DFT results

We ran harmonic transition-state theory on rev-vdW-DF2 on cod* + O* -> cyclo[CCH₂CH₂CHCHCH₂CH₂CH]* + OH* on iridium (100) (cod: 1,5-cyclooctadiene) (remark: this method missed its lab check on barriers) and found that its log10 of the forward reaction rate per site in s⁻¹ at unit coverages and 200 °C is 6.1, its log10 of the forward reaction rate per site in s⁻¹ at unit coverages and 300 °C is 7.2, its log10 of the forward reaction rate per site in s⁻¹ at unit coverages and 400 °C is 8.1 and its log10 of the site-normalized backward rate constant in s⁻¹ at unit coverages, 300 °C is 4.7. We ran harmonic transition-state theory on r2SCAN+rVV10//rev-vdW-DF2 on H loss from adsorbed CH₃OH to give CH₃O* and H* on Rh(111) after preadsorption of 1.9 C5H5 per nm² (lateral cell area: 1.57 nm²) (remark: the same calculation in rev-vdW-DF2 missed its lab check on clean surfaces' barriers; the slab's lower magnetic state isn't used) and found that its log10 k_fwd (s⁻¹) at 200 °C is 6.8, its log10 k_fwd (s⁻¹) at 300 °C is 7.7, its log10 k_fwd (s⁻¹) at 400 °C is 8.3 and its log10 of the site-normalized backward rate constant in s⁻¹ at unit coverages, 300 °C is 5.6. We ran harmonic transition-state theory on RPBE//rev-vdW-DF2 on the reaction NH* + O* → OH* + N* on Co/Si-terminated CoSi2(110) and found that its log10 of the forward reaction rate per site in s⁻¹ at unit coverages and 200 °C is -3.0, its log10 of the forward reaction rate per site in s⁻¹ at unit coverages and 300 °C is -0.3, its log10 of the forward reaction rate per site in s⁻¹ at unit coverages and 400 °C is 1.6 and its log10 of the site-normalized backward rate constant in s⁻¹ at unit coverages, 300 °C is 12.7. When the elementary step Al(C₂H₅)₃* → Al(C₂H₅)₂* + C₂H₅* over the Al termination of Al₃Ta(110) in the presence of preadsorbed tantalum (17.9 atoms/nm²) (lateral cell area: 1.4 nm²) is calculated with harmonic transition-state theory on r2SCAN+rVV10//rev-vdW-DF2 (remark: the same calculation in rev-vdW-DF2 missed its lab check on clean surfaces' barriers; an adsorbed state may be short-lived; it may split as it lands; no saddle, as the path falls straight to the products; may be too fast, as any rise to the separated fragments isn't counted), the log10 k_fwd (s⁻¹) at 200 °C is 13.0, the log10 k_fwd (s⁻¹) at 300 °C is 13.1 and the log10 k_fwd (s⁻¹) at 400 °C is 13.1. We ran harmonic transition-state theory on rev-vdW-DF2 on the reaction MoHCp2* → MoH(Cp)* + (Cp)* on Mo/N-terminated β-Mo2N(001) (remark: this method missed its lab check on barriers; an adsorbate's ring lies on the surface, and has nearly left its metal; no saddle, as the path falls straight to the products) and found that its log10 k_fwd (s⁻¹) at 200 °C is 12.3, its log10 k_fwd (s⁻¹) at 300 °C is 12.4 and its log10 k_fwd (s⁻¹) at 400 °C is 12.5. When the reaction Ta(NH2)Cp2* → TaCp2* + NH2* on N-terminated ε-TaN(10-11) is calculated with harmonic transition-state theory on optB88-vdW//rev-vdW-DF2 (remark: the same calculation in rev-vdW-DF2 missed its lab check on barriers), the log10 k_fwd (s⁻¹) at 200 °C is 6.0, the log10 k_fwd (s⁻¹) at 300 °C is 7.1, the log10 k_fwd (s⁻¹) at 400 °C is 7.9 and the log10 of the site-normalized backward rate constant in s⁻¹ at unit coverages, 300 °C is -1.3. When the NH₃ + I → NH₂ + HI reaction with all species adsorbed on Mo(111) is calculated with harmonic transition-state theory on rev-vdW-DF2 (remark: this method missed its lab check on barriers; the barrier may be too low, as DFT didn't follow the whole path; the saddle is mainly another motion than the bond's breaking), the log10 of the forward reaction rate per site in s⁻¹ at unit coverages and 200 °C is -9.8, the log10 of the forward reaction rate per site in s⁻¹ at unit coverages and 300 °C is -5.8, the log10 of the forward reaction rate per site in s⁻¹ at unit coverages and 400 °C is -2.9 and the log10 of the site-normalized backward rate constant in s⁻¹ at unit coverages, 300 °C is 8.7. When CH₃CH(CH₃)OH* → CH₃C(CH₃)OH* + H* on Ru(0001) precovered with 11.8 F/nm² (lateral cell area: 1.02 nm²) is calculated with harmonic transition-state theory on r2SCAN+rVV10//rev-vdW-DF2 (remark: the same calculation in rev-vdW-DF2 missed its lab check on clean surfaces' barriers; the barrier may be too high, as the path starts above the reactants' lowest state; the barrier may be too low, as DFT didn't follow the whole path; may be too fast, as any rise to the separated fragments isn't counted), the log10 k_fwd (s⁻¹) at 200 °C is 1.2, the log10 k_fwd (s⁻¹) at 300 °C is 3.3 and the log10 k_fwd (s⁻¹) at 400 °C is 4.7. We ran harmonic transition-state theory on r2SCAN+rVV10//rev-vdW-DF2 on the reaction AlI3* → AlI2* + I* on Al/Sc-terminated Al3Sc(111) precovered with 3.0 (Cp) per nm² (2.03 nm² cell) (remark: the same calculation in rev-vdW-DF2 missed its lab check on clean surfaces' barriers; an adsorbed state may be short-lived; may include a further rebuilding of the surface; may be too fast, as any rise to the separated fragments isn't counted) and found that its log10 k_fwd (s⁻¹) at 200 °C is 6.6, its log10 k_fwd (s⁻¹) at 300 °C is 7.6 and its log10 k_fwd (s⁻¹) at 400 °C is 8.4. When hydrogen loss from adsorbed SiHF (SiHF* → SiF* + H*) on the Ni/Si-terminated NiSi(010) slab with bulk axes b < a < c is calculated with harmonic transition-state theory on r2SCAN+rVV10//rev-vdW-DF2 (remark: the same calculation in rev-vdW-DF2 missed its lab check on barriers), the log10 k_fwd (s⁻¹) at 200 °C is 8.6, the log10 k_fwd (s⁻¹) at 300 °C is 9.5, the log10 k_fwd (s⁻¹) at 400 °C is 10.1 and the log10 of the site-normalized backward rate constant in s⁻¹ at unit coverages, 300 °C is 6.9. We ran harmonic transition-state theory on optB88-vdW//rev-vdW-DF2 on the reaction Hf(CH3)(Cp)* → Hf(CH3)* + (Cp)* on Hf/N-terminated HfN(100) (remark: the same calculation in rev-vdW-DF2 missed its lab check on barriers; DFT didn't follow the whole path) and found that its log10 k_fwd (s⁻¹) at 200 °C is -2.6, its log10 k_fwd (s⁻¹) at 300 °C is 0.1, its log10 k_fwd (s⁻¹) at 400 °C is 1.9 and its log10 of the site-normalized backward rate constant in s⁻¹ at unit coverages, 300 °C is 9.2. We ran harmonic transition-state theory on optB88-vdW//rev-vdW-DF2 on the elementary step SiBr₃CH₃* → SiBr₃* + CH₃* over Si/Ti-terminated C54-TiSi₂(131) with lattice axes ordered a < b < c (remark: the same calculation in rev-vdW-DF2 missed its lab check on barriers; only an estimate, as no saddle converged; further bonds break past the saddle) and found that its log10 k_fwd (s⁻¹) at 200 °C is 6.7, its log10 k_fwd (s⁻¹) at 300 °C is 7.6, its log10 k_fwd (s⁻¹) at 400 °C is 8.3, its log10 of the site-normalized backward rate constant in s⁻¹ at unit coverages, 300 °C is -2.2 and its log10 of the reaction probability per incident gas molecule at 300 °C is 0.0.